Si3Ge (P-4m2) with As on 0.694% of the Si sites (2.5×10²⁰ cm⁻³), ordered alloy, periodic array of neutral dopants, site beside 2 Si and 2 Ge, at the undoped r2SCAN lattice, site symmetry mm2, no spin-orbit coupling
functional: TASK on r2SCAN geometries
remark: not checked against measurements; another form is close in energy, and other methods may prefer it
height of the Fermi level above the conduction band bottom for rigid-band doping of the pure crystal to the same free-electron density: 0.297 eV
g(EF) of the undoped host in the rigid-band model at equal electron concentration: 2.2e+21 per eV per cm³

bulk GaN (P63mc) in which tin occupies 2.78% of the gallium positions (impurity density 1.2×10²¹ cm⁻³), periodically repeated neutral dopants, lattice constants fixed at the undoped r2SCAN values, no SOC
functional: HSE06 on r2SCAN geometries
remark: not checked against measurements
Fermi energy measured from the bottom of the conduction band: 1.269 eV

3C-SiC crystal (F-43m) with 3.0×10²¹ phosphorus atoms per cubic centimeter incorporated on 6.25% of its silicon sites, periodically repeated neutral dopants, lattice constants fixed at the undoped r2SCAN values, no SOC
functional: HSE06 on r2SCAN geometries
remark: not checked against measurements
height of the Fermi level above the conduction band bottom for rigid-band doping of the pure crystal to the same free-electron density: 0.983 eV
g(EF) of the undoped host in the rigid-band model at equal electron concentration: 5.4e+21 per eV per cm³

Te-substituted 3C-SiC (F-43m, 0.926% of the C sublattice, dopant concentration 4.5×10²⁰ cm⁻³), periodically repeated neutral dopants, lattice constants fixed at the undoped r2SCAN values, no SOC
functional: TASK on r2SCAN geometries
remark: not checked against measurements
EF − E_CBM of the pure host at equal electron concentration with a homogeneous compensating background charge: 0.502 eV

heavily antimony-doped germanium (Fd-3m, 3.12% of sites substituted, 1.4×10²¹ cm⁻³), neutral dopants on a regular lattice, r2SCAN cell of the dopant-free crystal, SOC off, L valley used for the CBM
functional: LAK on r2SCAN geometries
remark: not checked against measurements
height of the Fermi level above the conduction band bottom for rigid-band doping of the pure crystal to the same free-electron density: 0.487 eV
g(EF) of the undoped host in the rigid-band model at equal electron concentration: 7.5e+21 per eV per cm³

β-Ga2O3 (C2/m) with Si on 4.17% of the Ga sites (1.6×10²¹ cm⁻³), periodic array of neutral dopants, site beside 4 O, at the undoped r2SCAN lattice, site symmetry m, no spin-orbit coupling
functional: r2SCAN
remark: not checked against measurements
Fermi energy measured from the bottom of the conduction band: 1.343 eV

SnO2 (P42/mnm) with Cl on 2.08% of the O sites (1.1×10²¹ cm⁻³), periodic array of neutral dopants, at the undoped r2SCAN lattice, site symmetry mm2, no spin-orbit coupling
functional: LAK on r2SCAN geometries
remark: not checked against measurements; another form is close in energy, and other methods may prefer it
EF − E_CBM of the pure host at equal electron concentration with a homogeneous compensating background charge: 1.253 eV

N-substituted 3C-SiC (F-43m, 1.56% of the C sublattice, dopant concentration 7.6×10²⁰ cm⁻³), periodically repeated neutral dopants, lattice constants fixed at the undoped r2SCAN values, no SOC
functional: r2SCAN
remark: not checked against measurements
height of the Fermi level above the conduction band bottom for rigid-band doping of the pure crystal to the same free-electron density: 0.421 eV
g(EF) of the undoped host in the rigid-band model at equal electron concentration: 2.9e+21 per eV per cm³

heavily silicon-doped InAs (F-43m, 1.1×10²¹ dopant atoms/cm³ on 6.25% of the indium sites), without spin-orbit coupling, r2SCAN+rVV10 cell size and shape kept as before doping, periodically spaced neutral dopants
functional: HSE06 on r2SCAN geometries
remark: not checked against measurements
height of the Fermi level above the conduction band bottom for rigid-band doping of the pure crystal to the same free-electron density: 1.501 eV
g(EF) of the undoped host in the rigid-band model at equal electron concentration: 5e+21 per eV per cm³

P-doped Ge (Fd-3m, 6.8×10²⁰ cm⁻³, 1.56 at.% substitutional P), neutral dopants on a regular lattice, r2SCAN cell of the dopant-free crystal, SOC off, L valley used for the CBM
functional: r2SCAN
remark: not checked against measurements
height of the Fermi level above the conduction band bottom for rigid-band doping of the pure crystal to the same free-electron density: 0.409 eV
g(EF) of the undoped host in the rigid-band model at equal electron concentration: 4.4e+21 per eV per cm³

InGaZnO₄:Lu (R3m) at a doping concentration of 7.7×10²⁰ cm⁻³ (6.25% of Zn replaced), crystal with separate Ga and Zn layers, neutral dopants in a periodic supercell, undoped r2SCAN lattice parameters, without SOC
functional: r2SCAN
remark: not checked against measurements
EF − E_CBM of the pure host at equal electron concentration with a homogeneous compensating background charge: 1.003 eV

P42/mnm SnO₂ with [Sb_Sn] = 1.1×10²¹ cm⁻³ (4.17% of Sn sites), periodically repeated neutral dopants, lattice constants fixed at the undoped r2SCAN values, no SOC
functional: HSE06 on r2SCAN geometries
remark: not checked against measurements; the Fermi level is uncertain
Fermi energy measured from the bottom of the conduction band: 1.350 eV

SnO2 (P42/mnm) with P on 6.25% of the Sn sites (1.7×10²¹ cm⁻³), periodic array of neutral dopants, at the undoped r2SCAN lattice, no spin-orbit coupling
functional: HSE06 on r2SCAN geometries
remark: not checked against measurements
EF − E_CBM of the pure host at equal electron concentration with a homogeneous compensating background charge: 1.672 eV

3C-SiC crystal (F-43m) with 3.0×10²¹ arsenic atoms per cubic centimeter incorporated on 6.25% of its carbon sites, periodically repeated neutral dopants, lattice constants fixed at the undoped r2SCAN values, no SOC
functional: TASK on r2SCAN geometries
remark: not checked against measurements; the Fermi level is uncertain
Fermi energy measured from the bottom of the conduction band: 0.846 eV

P42/mnm SnO₂ with [Ta_Sn] = 1.7×10²¹ cm⁻³ (6.25% of Sn sites), periodically repeated neutral dopants, lattice constants fixed at the undoped r2SCAN values, no SOC
functional: HSE06 on r2SCAN geometries
remark: not checked against measurements
height of the Fermi level above the conduction band bottom for rigid-band doping of the pure crystal to the same free-electron density: 1.620 eV
g(EF) of the undoped host in the rigid-band model at equal electron concentration: 2.1e+21 per eV per cm³

bulk GaN (P63mc) in which tin occupies 6.25% of the gallium positions (impurity density 2.7×10²¹ cm⁻³), periodically repeated neutral dopants, lattice constants fixed at the undoped r2SCAN values, no SOC
functional: TASK on r2SCAN geometries
remark: not checked against measurements
height of the Fermi level above the conduction band bottom for rigid-band doping of the pure crystal to the same free-electron density: 1.897 eV
g(EF) of the undoped host in the rigid-band model at equal electron concentration: 3.5e+21 per eV per cm³

3C-SiC (F-43m) with N on 0.926% of the C sites (4.5×10²⁰ cm⁻³), periodic array of neutral dopants, at the undoped r2SCAN lattice, no spin-orbit coupling
functional: r2SCAN
remark: not checked against measurements
height of the Fermi level above the conduction band bottom for rigid-band doping of the pure crystal to the same free-electron density: 0.305 eV
g(EF) of the undoped host in the rigid-band model at equal electron concentration: 2.3e+21 per eV per cm³

SnO₂ (tetragonal, P42/mnm) with 3.12% Sb occupancy of the Sn site (8.6×10²⁰ cm⁻³), periodically repeated neutral dopants, lattice constants fixed at the undoped r2SCAN values, no SOC
functional: r2SCAN
remark: not checked against measurements
height of the Fermi level above the conduction band bottom for rigid-band doping of the pure crystal to the same free-electron density: 1.115 eV
g(EF) of the undoped host in the rigid-band model at equal electron concentration: 1.5e+21 per eV per cm³

P-4m2 phase of Si₃Ge with antimony substituted for 2.08% of its silicon atoms (7.5×10²⁰ dopants per cm³), ordered alloy, periodic array of neutral dopants, site beside 2 Si and 2 Ge, at the undoped r2SCAN lattice, site symmetry mm2, no spin-orbit coupling
functional: r2SCAN
remark: not checked against measurements; another form is close in energy, and other methods may prefer it
height of the Fermi level above the conduction band bottom for rigid-band doping of the pure crystal to the same free-electron density: 0.403 eV
g(EF) of the undoped host in the rigid-band model at equal electron concentration: 4.2e+21 per eV per cm³

S-doped InAs (F-43m, 6.6×10²⁰ cm⁻³, 3.7% of As sites substituted), without spin-orbit coupling, r2SCAN+rVV10 cell size and shape kept as before doping, periodically spaced neutral dopants
functional: HSE06 on r2SCAN geometries
remark: not checked against measurements; the Fermi level is uncertain; the sampled k-points may miss some valleys
Fermi energy measured from the bottom of the conduction band: 1.442 eV

As-substituted 3C-SiC (F-43m, 0.926% of the C sublattice, dopant concentration 4.5×10²⁰ cm⁻³), periodically repeated neutral dopants, lattice constants fixed at the undoped r2SCAN values, no SOC
functional: LAK on r2SCAN geometries
remark: not checked against measurements
Fermi energy measured from the bottom of the conduction band: 0.262 eV

P42/mnm SnO₂ with [P_Sn] = 1.1×10²¹ cm⁻³ (4.17% of Sn sites), periodically repeated neutral dopants, lattice constants fixed at the undoped r2SCAN values, no SOC
functional: r2SCAN
remark: not checked against measurements
EF − E_CBM of the pure host at equal electron concentration with a homogeneous compensating background charge: 1.297 eV

P-doped SiGe (F-43m, 3.7×10²⁰ cm⁻³, 1.56% of Ge sites substituted), ordered alloy, neutral dopants in a periodic supercell, undoped r2SCAN lattice parameters, without SOC
functional: r2SCAN
remark: not checked against measurements
height of the Fermi level above the conduction band bottom for rigid-band doping of the pure crystal to the same free-electron density: 0.150 eV
g(EF) of the undoped host in the rigid-band model at equal electron concentration: 3.7e+21 per eV per cm³

Bi-substituted 3C-SiC (F-43m, 1.56% of the C sublattice, dopant concentration 7.6×10²⁰ cm⁻³), periodically repeated neutral dopants, lattice constants fixed at the undoped r2SCAN values, no SOC
functional: LAK on r2SCAN geometries
remark: not checked against measurements
height of the Fermi level above the conduction band bottom for rigid-band doping of the pure crystal to the same free-electron density: 0.410 eV
g(EF) of the undoped host in the rigid-band model at equal electron concentration: 3e+21 per eV per cm³